First-principles data

La/V co-doped tetragonal Hf0.5Zr0.5O2 (P42/nmc) with 9.38% La and 9.38% V on the cation sites, relaxed lattice parameters and positions (zero stress), one Hf13Zr13La3V3O64 SQS, no configurational averaging by DFT-LDA (remark: not checked against measurements; the tetragonal cell is distorted, and is tetragonal only on average) => short lattice constant of the pseudocubic cell 5.070 Å, second-longest pseudocubic lattice parameter 5.105 Å, maximum pseudocubic lattice parameter 5.137 Å
regular-density glassy SiO2 (structure created by bond switching), one HCl molecule, one amorphous cell, at the diffusion path's bottleneck, nearest atom 2.49 Å from its center in the gas-free matrix, minimum penetrant–matrix distance H–O 2.55 Å by rev-vdW-DF2 on r²SCAN+rVV10 geometries (remark: not checked against measurements; the glass is a bond-switching model; the gas only turns or shifts at the saddle; the top is approximate, as no saddle converged) => permeation activation energy E_P (maximum along the most favorable pathway through the glass, measured from the free gas) 0.49 eV, activation energy for diffusion, from the most stable site to the top of the easiest path through the glass 0.90 eV
rutile GeO2, silver at the germanium position, M_tot = 2 μ_B at q = -1, M_tot = 1 μ_B at q = -2 by r²SCAN + one-dimensional multiphonon theory with HSE06 coupling (remark: such values missed their lab check badly, and real capture can be far faster) => direct multiphonon electron capture cross-section at 300 K, charge state -1 5e-19 cm²
w-AlN, defect pair of silicon at the aluminum position and a vacancy on the aluminum sublattice, total spin moment of 2 μB in the +2 charge state and 3 μB in the +1 charge state, with a metastable structure in the +2 charge state by r2SCAN meta-GGA (remark: may be a broken-symmetry spin state; the spin is unsure; the pair isn't bound at some charges; one charge would lose its carrier to a band; from an extrapolated curve; such barriers missed their lab check, and real ones can be far lower) => hole capture barrier from Marcus theory (initial charge state +1) 0.36 eV